Simulation summary

We ran r2SCAN+rVV10 on a (0001)-cut slab of B4 (wurtzite, P63mc) ZnO with 7 cationic layers and vacuum on both sides (2×2 cell, with 2 × (OH⁻ added on the positive face and H⁺ added on the negative face), doped with 1 Ga for Zn and 1 N for O per 36 Å² cell, dopants in the outermost cation layer at the polarization's positive face) (remark: not checked against measurements) and found that its average ECN of Ga is 4.0, its average Ga bond length is 1.857 Å, its average q_Bader(Ga) is 1.88 e, its ⟨CN⟩(N–cation) is 4, its average N bond length is 1.960 Å and its average q_Bader(N) is -1.44 e. We ran r2SCAN+rVV10 on a slab model of the monoclinic Hf0.5Zr0.5O2 (001) surface (P21/c, free-standing, 6 cation layers) (2×1 cell with Hf and Zr in alternating planes, unpassivated surfaces, 2 Ga replacing Hf and 1 O vacancy per 53-Å² cell, dopants in cation layer 2 counted from the side with the lower vacuum level before doping) (remark: not checked against measurements; includes a lasting rearrangement of the host) and found that its average ECN of Ga is 4.45, its average Ga bond length is 1.915 Å, its average q_Bader(Ga) is 1.92 e, its nearest-neighbor Ga–Ga distance is 3.68 Å, its nearest oxygen vacancy–gallium distance is 2.01 Å and its mean Δ(bond vector) far from dopants is 0.04 Å.